According to r²SCAN, the Te-Sn pair (Te<sub>Si</sub>–Sn<sub>Si</sub>) in elemental silicon-I (defect charge of +2) (remark: such values missed their lab check; one k-point can split like atoms by about 0.3 eV; the frozen core may make Si's shifts 10 to 20% too large) has an initial-state Si 2p BE shift vs. the perfect crystal (avg. of 3 atoms, 3.1 Å from defect center) of 0.56 eV, an initial-state Si 2p BE shift vs. the perfect crystal (avg. of 3 atoms, 3.3 Å from defect center) of 1.30 eV, an initial-state Si 2p BE shift vs. the perfect crystal (avg. of 5 atoms, 4.1 Å from defect center) of 0.65 eV, an initial-state Si 2p BE shift vs. the perfect crystal (avg. of 3 atoms, 4.8 Å from defect center) of 0.46 eV and an initial-state Si 2p BE shift vs. the perfect crystal (avg. of 3 atoms, 5.0 Å from defect center) of 0.59 eV.